According to G0W0@ωB97X-D3(BJ)//ωB97X-D3(BJ), gaseous PdCp(NH2) (name: amido(cyclopentadienyl)palladium) (remark: not checked against measurements) has a binding energy of occupied level 7 (counted from the highest, with levels of like energy grouped) of 10.7 eV, a binding energy of occupied level 8 (counted from the highest, with levels of like energy grouped) of 12.8 eV, a binding energy of occupied level 9 (counted from the highest, with levels of like energy grouped) of 13.3 eV, a binding energy of occupied level 10 (counted from the highest, with levels of like energy grouped) of 13.7 eV, a binding energy of occupied level 11 (counted from the highest, with levels of like energy grouped) of 13.8 eV and a binding energy of occupied level 12 (counted from the highest, with levels of like energy grouped) of 14.3 eV. At the DFT-PBEsol level, the band of the rock of NH2 bonded to Si (the 3rd highest in wavenumber of 3 such; one mode per cell) at the reacting site after the step N-H* + Hf(NMe2)4 → N-Hf(NMe2)3* + HNMe2 on β-Si3N4(0001) functionalized with NH2 at 6.0/nm² and NH at 6.0/nm² (lateral cell size 1.5 nm²) (remark: not checked against measurements; the product may have lower forms) shows an infrared intensity (per cell, field normal to the surface) of 3.3 km/mol. According to LAK on r²SCAN geometries, an O atom (bonded to 1 Ga and 2 Zn; 3.60 Å from the defect) at an O vacancy holding two H (charge +2; as one H on metal and a hydroxyl; the missing O was bonded to 2 Ga and 1 Zn; nearest metals Ga at 1.9 Å, Ga at 1.9 Å, Ga at 2.9 Å, Zn at 3.0 Å and Zn at 3.3 Å) in amorphous gallium zinc oxide with an atomic Ga:Zn ratio of 1:2 (remark: such values missed their lab check; a learned potential made the glass) has a quadrupole coupling C_Q of ¹⁷O of 4.21 MHz. At the DD-PBE0 on HSE06 geometries level, La incorporated on the Zr sublattice (LaZr) in zircon-type ZrSiO4 (charge 0, spin 1/2, about C1 symmetry, nucleus: Si with 4 O at 1.61 to 1.66 Å, 2.86 Å from the atom with the most spin) (remark: the defect's images may have set the spin's place) shows a net spin on the atom (in its Voronoi cell) of -0.004 electrons.